crystal	space group	functional	remark	highest-frequency Γ mode without LO–TO splitting [1/cm]
NaLiBi<sub>2</sub>Te<sub>4</sub>	R-3m	DFT-r2SCAN	without LO-TO splitting	227
Rb<sub>2</sub>LiBiF<sub>6</sub>	P4/mmm	DFT-HSE06	without LO-TO splitting	433
NaBe<sub>4</sub>TaO<sub>7</sub>	F-43m	DFT-r2SCAN	without LO-TO splitting	902
Zr3SnO8	P2	DFT-r2SCAN	without LO-TO splitting	759